vdW-DF-cx predicts that neutral interstitial arsenic (As_i) in Nb2CAs MAX phase (P6_3/mmc) (32-atom supercell, elemental reference states) (remark: doubtful: it includes the strain energy of another functional's geometry) has a defect formation enthalpy ΔH_f of 6.3 eV.
r²SCAN predicts that a neutral phosphorus vacancy (V_P) (next to 4 Al) in BAl3P2As2 (P3m1) (32-atom supercell, elemental reference states) has a defect formation enthalpy ΔH_f of 4.4 eV.
PET-OMat-S (machine-learned potential) gives a neutral nitrogen vacancy (V_N) (next to 6 Ti) in Hf2Ti2CN3 (R-3m) (32-atom supercell, elemental reference states) a defect formation enthalpy ΔH_f of 2.9 eV.
AM05 gives a neutral oxygen vacancy (V_O) (next to 1 Al and 1 Nb) in Ba2AlNbO6 (P4/mmm) (30-atom supercell, elemental reference states) (remark: doubtful: it includes the strain energy of another functional's geometry) a defect formation enthalpy ΔH_f of 5.5 eV.